Computed values

Mn₂V₂Se₃S₃ (#6) / DFT-r2SCAN / D(E) averaged from about 0.2 eV below to about 0.2 eV above EF 0.408 states/eV per atom / spin polarization near the Fermi level 100 % / maximum local spin moment 4.141 μB
TiCoSi (#189) / DFT-r2SCAN / D(E) averaged from about 0.2 eV below to about 0.2 eV above EF 0.656 states/eV per atom